Calculated properties

crystal & system & functional & remark & core-level Ta 4f7/2 binding-energy shift (relative to the substrate's own line) [eV] \\
\hline
clean, distorted cubic TaN(100) surface & surface Ta atom (bonded to 5 N, and to Ge of the adsorbate; 0.6 Å below the adsorbate-free surface's top heavy atom) beside reacted GeCl4 (split into Cl2Ge (on Ta) and 2 × Cl (on Ta)), areal coverage of 0.65 per square nanometer & RPBE ΔSCF on r2SCAN+rVV10 geometries & its lab check passed, but had no case like this; the thin slab distorts; the surface is metastable, as it has a lower form; the slab is probably too thin, so it may be 0.4 eV off; other products may be lower & -0.58 \\